single Bi adatom at a triangular-microfacet step edge (B step) on the (111) face of Pd
functional: DFT (PBEsol)
remark: the program warned about an electronic state
distance to the closest Pd atom at the foot of the step: 2.69 Å
Bader partial charge at the base of the step: 0.62 e
absolute Hirshfeld spin magnetic moment at the base of the step: 0.00 μ_B